DFT results

gaseous BHI2, name: diiodoborane | r²SCAN-D4//ωB97X-D3(BJ) (remark: this method's mean absolute error is over its lab check's limit) | VIE: 9.23 eV
amorphous InGaZnO4 quenched at 270 K/ps, Ga atom (neighbours O at 1.80, 1.82 and 1.91 Å; H at 1.63 Å; nearest metal Zn at 3.13 Å; 1.63 Å from the defect) at an O vacancy holding two H (charge 0; as two H on metals; the missing O was bonded to 2 Ga and 1 Zn; nearest metals Zn at 1.8 Å, Ga at 2.0 Å, Ga at 2.2 Å, In at 3.6 Å and Zn at 3.7 Å) | r²SCAN ΔSCF (remark: not checked against measurements; a learned potential made the glass; includes a lasting rearrangement of the glass) | E_B(Ga 2p) − ⟨E_B(Ga 2p, defect-free film)⟩: 0.08 eV
Si–O bond cleavage in Si(OH)F2-OSiH3 (a cluster model of SiO2) by aqueous F⁻ in the presence of NH4⁺, 3 further explicit waters, etchant at 1 mol/L, its parts already together, associative path | ωB97M-V/SMD//B3LYP-D4 (remark: this method missed its lab check) | gas-phase electronic contribution to the activation free energy at 25 °C: 99.3 kJ mol⁻¹ | contribution of implicit solvation to the free energy of activation at 25 °C: -36.3 kJ mol⁻¹ | zero-point correction to the Gibbs free energy barrier at 25 °C: -10.8 kJ mol⁻¹ | thermal contribution to the activation enthalpy (excluding zero-point energy) at 25 °C: -6.6 kJ mol⁻¹ | contribution of the entropy of activation to ΔG‡ at 25 °C (−TΔS‡): 14.4 kJ mol⁻¹
an adlayer of CO on Si-terminated IrSi(011) (axes b < a < c), 1.57 nm² cell | optB88-vdW//rev-vdW-DF2 (remark: not checked against measurements; the surface itself rearranges; at best metastable in rev-vdW-DF2; a forced packing, past saturation) | average adsorption energy per adsorbate at a coverage of 15.3 nm⁻² (negative if bound): -0.36 eV
AlRh in Pm-3m, free-standing (110) slab, 0.63 nm thick,, 3 atomic layers, with 8 H atoms/nm² adsorbed in an ordered layer on the top face | RPBE on rescaled r²SCAN geometries | Fermi-level DOS normalized per conductor atom: 0.454 states/(eV atom)
chain-C6 adsorbed on Rh(111), chain-C6: a chain of bare carbon atoms | rev-vdW-DF2 | shortest C-Rh distance (adsorbate C, surface Rh): 1.95 Å | length of the longest C-C bond within the adsorbed species: 1.35 Å
AlN in P63mc, (10-10) cleavage with H occupying interstitial sites on the fracture plane, wurtzite structure, 3.24 H per nm² or 1 per 2 primitive cells of the plane, neutral cell, cut between atomic planes 1.79 Å apart, with Al and N outermost on both sides, with H in the crystal before cleaving | DFT (r2SCAN) | QTAIM atomic charge q(H): -0.26 e | d_min(H-Al): 1.944 Å | magnetic moment on the H atom: 0.30 Bohr magnetons | out-of-plane expansion at the sheet: 0.03 Å
gas-phase reaction Co(acac)(cod) → Co(cod) + acac, acac: acetylacetonato, cod: 1,5-cyclooctadiene | a collision-limit estimate on r²SCAN-D4//PBE0-D3(BJ) (remark: not checked against measurements; a ground state's spin is unsure) | maximum possible log10 k∞ at 200 °C, k∞ in s⁻¹: -25.7 | maximum possible log10 k∞ at 300 °C, k∞ in s⁻¹: -17.8 | maximum possible log10 k∞ at 400 °C, k∞ in s⁻¹: -12.2
Co in P63/mmc, under a constant hydrostatic pressure of 8 GPa, in tension along [2-1-10], other stresses relaxed, stress and strain counted from the hydrostatic state | DFT (PBEsol) | true stress at 1% elongation: 3.28 GPa | true stress at 2.5% elongation: 7.45 GPa | true stress at 5% elongation: 12.5 GPa | true stress at 6.2% elongation: 14.0 GPa | true stress at 7.5% elongation: 15.0 GPa | true stress at 8.4% elongation: 15.1 GPa
amorphous InGaO_x (In/Ga = 1/5), Ga atom (neighbours O at 1.86, 1.92 and 1.94 Å; nearest metal Ga at 3.09 Å; 1.55 Å from the defect) with the most spin in its sphere at an O vacancy (charge +1; the missing O was bonded to 1 In and 2 Ga; nearest metals Ga at 1.5 Å, Ga at 2.5 Å, In at 2.6 Å, In at 3.4 Å and Ga at 3.6 Å) | HSE06 on r²SCAN geometries (remark: a learned potential made the glass; this form is never the stable one in HSE06) | l = 0 component of the spin population in the atom's PAW augmentation sphere: 0.171 electrons | on-site p spin magnetisation within the PAW radius: 0.110 electrons | net spin of d character in the atom's projector augmented-wave sphere: 0.007 electrons
surface reaction NH2N_ads → NH2_ads + N_ads on single-crystal Ir(111) | rev-vdW-DF2 (remark: this method missed its lab check) | barrier height from the adsorbed reactant to the transition state: 0.60 eV
substitutional fluorine impurity (F_O) in amorphous In-Ga-Zn-O of composition In:Ga:Zn = 5:1:6, charge -1, as a fluoride ion, with two electrons trapped near it, with F bonded to Ga at 1.99 Å, Zn at 2.10 Å | DFT (r2SCAN) (remark: a learned potential made the glass; in a larger cell the conduction band may take its electrons) | ω_max of the defect (harmonic, host fixed): 372 1/cm | net atomic charge of that F from Bader analysis: -0.81 e
amorphous SiO2 with 4.1 OH per nm², reaction O-H* + GeCl4 → O-GeCl3* + HCl, 1.45 nm² cell | r²SCAN+rVV10 (remark: one patch of a glass that a learned potential made; the slab has a lower form) | q_Bader of the reacting Ge atom at the transition state: 2.06 e | q_Bader of the reacting Cl atom at the transition state: -0.68 e
hydroxyl-covered wurtzite-type ZnO(0001) bearing 5.6 bridge-bonded OH groups per square nanometer, surface O atom (bonded to 2 H and Zn; donating 2 H bonds to O; 0.6 Å above the adsorbate-free surface's top heavy atom) beside reacted SiMe3Cl (split into C3H9Si (on O) and Cl (on Zn)), coverage 0.92 per nm² | HSE06 ΔSCF on r²SCAN+rVV10 geometries (remark: its lab check passed, but had no case like this; the slab has an unscreened polarization field; the slab's own field lowers the top's lines by roughly 0.2 eV against the substrate's; other products may be lower) | O 1s core-level binding energy (CLBE, from the surface's pre-adsorption vacuum level, aligned to one measured peak): 535.51 eV | XPS chemical shift of O 1s from the substrate component: 2.39 eV
AlNi in Pm-3m, off-center C on the Ni site | RPBE (remark: not checked against measurements) | relative formation energy of C (most stable site = 0) under extreme Ni-rich conditions, at which a native defect forms at no energy cost: 0.76 eV | relative formation energy of C (most stable site = 0) under extreme Al-rich conditions, at which a native defect forms at no energy cost: 0.00 eV | formation energy relative to the most stable C site, at the midpoint of the chemical potential range: 0.14 eV
aluminum–mercury neutral-atom pair in isolation, lowest electronic state found, relative to the separate atoms | scalar-relativistic MP2 (remark: not checked against measurements) | E_int at R = 0.6 Å: 856.6 eV | E_int at R = 0.7 Å: 513.1 eV | E_int at R = 0.8 Å: 323.0 eV | E_int at R = 0.9 Å: 207.2 eV | E_int at R = 1 Å: 131.7 eV | E_int at R = 1.1 Å: 84.42 eV
amorphous In-Ga-Zn-O (In:Ga:Zn = 1:1:4), Zn atom (bonded to 4 O at 1.88 to 2.04 Å), defect-free, quenched sample 4 | DFT (r2SCAN) (remark: such values missed their lab check; a learned potential made the glass) | ⁶⁷Zn NMR quadrupolar coupling parameter C_Q: 24.3 MHz | asymmetry parameter of the nuclear quadrupole interaction: 0.32
reaction H2O2 + Si(OH)3(OAl(OH)2(H2O)) → Al(OH)2(OOH)(H2O) + Si(OH)4 in aqueous solution, undissociated molecules at 1 mol/L in pure water, no explicit solvent | ωB97M-V/SMD//B3LYP-D4 (remark: checked against only a few measurements) | Gibbs free energy of reaction at 25 °C: 30.7 kJ mol⁻¹ | electronic energy of reaction: 42.8 kJ mol⁻¹
extra H atom at the dangling bond of a C atom bound to three Si atoms near the interface in model 2 of SiO2 on the (0001) and (000-1) faces of 4H-SiC, 0.9 Å into the 4H-SiC from interface 2, the C face, (000-1), of 4H-SiC against SiO2 | DFT (r2SCAN) (remark: one site in one model; a lower structure may be missing; the same calculation in HSE06 missed its lab check) | binding energy (positive if bound) relative to interstitial H 7.2 Å into the 4H-SiC (Fermi level at the VBM of 4H-SiC): 3.03 eV | binding energy (positive if bound) relative to interstitial H 7.2 Å into the 4H-SiC (Fermi level at mid-gap of 4H-SiC): 4.33 eV | binding energy (positive if bound) relative to interstitial H 7.2 Å into the 4H-SiC (Fermi level at the CBM of 4H-SiC): 2.05 eV
the gas-phase dissociation SiMe2(CF3) → SiMe2 + CF3 | ωB97M-V//ωB97X-D3(BJ) (remark: not checked against measurements) | bond strength (BDE, 0 K): 2.64 eV
reaction MoOBr4(g) + e⁻ → MoOBr3⁻(g) + Br(g) | PBE0-D3(BJ)//ωB97X-D3(BJ) (remark: not checked against measurements) | thermochemical reaction threshold ΔE(0 K): -1.74 eV
gas-phase reaction In(OtBu)3 + NH3 → In(NH2)(OtBu)2 + tBuOH | PBE0-D3(BJ) (remark: not checked against measurements) | molar enthalpy of reaction, Δ_rH_m, at 298 K: 24.5 kJ mol⁻¹ | ΔS_rxn at 298 K and 1 bar: 53 J/(mol K)
ZrGa2 in Cmmm, r2SCAN structure, axes a < c < b | DFT (PBEsol) | resistivity–mean free path product for transport along a, constant-λ approximation: 14.3 ×10⁻¹⁶ Ω m² | b-axis ρ₀λ figure of merit in the constant-mean-free-path approximation: 17.5 ×10⁻¹⁶ Ω m² | ρ₀λ product along c (constant mean free path approximation): 26.7 ×10⁻¹⁶ Ω m² | ρ·λ (constant-MFP model, with ρ taken as 3/Tr σ): 18.2 ×10⁻¹⁶ Ω m²
L10 TiGa in P4/mmm | hybrid DFT (HSE06) (remark: not checked against measurements) | resistivity–mean free path product for transport along a, constant-λ approximation: 9.11 ×10⁻¹⁶ Ω m² | ρ₀λ product along c (constant mean free path approximation): 13.1 ×10⁻¹⁶ Ω m² | direction-averaged ρ₀λ product (constant mean free path approximation): 10.1 ×10⁻¹⁶ Ω m²
amorphous HfO2 with 6.7 OH per nm², reaction O-H* + SiPh(OMe)3 → O-SiPh(OMe)2* + MeOH (SiPh(OMe)3 = trimethoxy(phenyl)silane), 1.19 nm² cell | rev-vdW-DF2//r²SCAN+rVV10 (remark: not checked against measurements; one patch of a glass that a learned potential made) | energy of the adsorbed products relative to the separated reactants: -1.06 eV | net reaction energy with reactants and products at infinite separation: -0.49 eV | desorption energy of the gaseous by-product: 0.57 eV
gas-phase dissociative ionization e⁻ + MgCp(SMe) → Mg(SMe) + Cp⁺ + 2 e⁻ | ωB97M-V//ωB97X-D3(BJ) (remark: not checked against measurements) | thermochemical reaction threshold ΔE(0 K): 11.93 eV
an extra Pb atom in fluorosilicate glass (SiOF) with 7% F, charge 0, mean over cells' lowest sites | PBEsol on r²SCAN geometries (remark: not checked against measurements; the glass is a bond-switching model) | formation energy in the Pb-rich limit (bulk Pb reference): 3.12 eV | solution energy relative to an isolated Pb atom: -0.22 eV
beta-Ga2O3 in C2/m, substitutional Hf impurity at the Ga site, octahedral Ga site, charge +1 | DFT (r2SCAN) | Hf off-site displacement Δr: 0.06 Å
Cu in Fm-3m, foreign Mo atom on the (111) crystal face, unreconstructed, with the B step (close-packed, with a triangular microfacet), on the vicinal (332) surface with terraces 11.7 Å wide, one Mo per 7.6 Å of step, with Mo as an adatom on the terrace | r²SCAN+rVV10 on rescaled PBEsol geometries (remark: relaxed with another moment than this method's; a lower electronic state may be missing) | magnetic moment on the Mo atom: 3.6 Bohr magnetons
amorphous In-Ga-Zn-O (In:Ga:Zn = 3:1:2), In atom (bonded to 5 O; to 6 O without the defect; 3.38 Å from the defect) at interstitial H (charge +1; as a hydroxyl; nearest metals In at 2.4 Å, In at 2.6 Å, In at 2.8 Å, In at 2.9 Å and In at 3.4 Å) | DFT (r2SCAN) (remark: not checked against measurements; a learned potential made the glass; without the cell's charged background, about 0.2 eV higher per unit of positive charge; with the core hole its sign may differ) | In 1s XPS binding energy shift (initial-state approximation) referenced to the mean of all In sites in the defect-free film: 0.21 eV | ΔE_B(In 1s, initial state) with respect to the same site in the defect-free cell: 0.01 eV
InPtLi2 in F-43m | PBEsol + Boltzmann transport (remark: the same calculation in r2SCAN missed its lab check) | electron mean free path at 295 K, ρλ/ρ_ph: 10.7 nm | current-weighted electron mean free path at 295 K: 11.5 nm
the gas-phase ion-pair formation e⁻ + Ta(NMe2) → Ta⁺ + NMe2⁻ + e⁻ | r²SCAN-D4//ωB97X-D3(BJ) (remark: not checked against measurements; an atom's spin-orbit lowering may be too small) | thermochemical reaction threshold ΔE(0 K): 10.55 eV